First-principles data

Within r2SCAN, pyrite-type OsS$_2$ (remark: doubtful) is found to have an energy of formation of -0.50 eV per atom. Experimentally, OsS2 (Pa-3) has a formation enthalpy of -0.5075 eV/atom (cubic, 298 K).

Within PBEsol, a substitutional Nb impurity at the Ta site (Nb$_\text{Ta}$) (site 1 of 3) in N$_2$TaV (P$\bar{6}$) (11.1% Nb-doped) is found to have a density of states within about 0.4 eV of the Fermi level of 0.242 states/eV per atom.